rhombohedral Pd3PbBiS2 (space group R-3m) by DFT-PBEsol → lowest principal resistivity ρ_min at 300 K (phonon scattering only) 30.43 μΩ·cm, electrical resistivity anisotropy ratio (max/min) 1.89, resistivity due to phonon scattering at 77 K, calculated with Ziman's formula 9.61 μΩ·cm, temperature coefficient of resistivity (TCR) due to electron-phonon scattering at 300 K 0.35 % per K, Drude transport lifetime τtr at T = 300 K 6.9 fs, unscreened plasma energy ħω_p calculated with the PBEsol functional 4.00 eV
SrZnGe (space group P63/mmc) by DFT-PBEsol → lowest principal resistivity ρ_min at 300 K (phonon scattering only) 71.21 μΩ·cm, electrical resistivity anisotropy ratio (max/min) 3.89, resistivity due to phonon scattering at 77 K, calculated with Ziman's formula 18.17 μΩ·cm, temperature coefficient of resistivity (TCR) due to electron-phonon scattering at 300 K 0.35 % per K, Drude transport lifetime τtr at T = 300 K 17.2 fs, unscreened plasma energy ħω_p calculated with the PBEsol functional 1.74 eV